{"compound": "bare rutile GeO2(110)", "system": "ordered monolayer of the thiol C10H5F17S (R-SH → RS* + H*, R = 1H,1H,2H,2H-perfluorodecyl, H* on a surface anion), 3.74 molecules per nm², 2 per cell", "method": "rev-vdW-DF2", "remark": "this kind of calculation missed its lab check; sensitive to the slab's thickness; such tilts were far too large", "mean chain tilt from the substrate normal [degrees]": 16}
{"compound": "wurtzite GaN co-doped with Zn (25% of cation sites) and W (8.33% of cation sites)", "system": "fully relaxed, one Ga32Zn12W4N48 SQS, uniform switching through the layered hexagonal (P6_3/mmc) structure", "method": "HSE06 on r²SCAN+rVV10 geometries", "remark": "not checked against measurements; an electronic state is unsure; a structure has almost no gap, so the k-mesh may be too coarse", "energy barrier for polarization reversal [meV per formula unit]": 346.9}
{"compound": "a-In-Zn-O (cation ratio In:Zn = 1:3)", "system": "H atom (neighbours Zn at 1.56 Å (which has 3 O); nearest O at 2.61 and 2.67 Å) at interstitial H (charge -1; as H on metal; nearest metals Zn at 1.6 Å, Zn at 2.4 Å, Zn at 2.4 Å, Zn at 2.7 Å and Zn at 3.2 Å)", "method": "LAK on r²SCAN geometries", "remark": "such values missed their lab check, which had only other elements; a learned potential made the glass; usually not the lowest form at this charge; includes a lasting rearrangement of the glass", "²H quadrupole coupling constant C_Q [MHz]": 0.074, "η (EFG)": 0.05}
{"compound": "HfZrO4 (HZO)", "space_group": "P21, No. 4", "system": "Cd_Zr center, alloy with an ordered atomic arrangement", "method": "r²SCAN with HSE06 band edges", "remark": "may be too deep; a charge may not be stable; the host's gap may be too narrow; the carriers probably lie mostly on the host's atoms", "transition level ε(−1/0) measured from the VBM [eV]": 1.03, "transition level ε(−1/0) measured down from the CBM [eV]": 4.68, "transition level ε(−2/−1) measured from the VBM [eV]": 1.11, "transition level ε(−2/−1) measured down from the CBM [eV]": 4.59}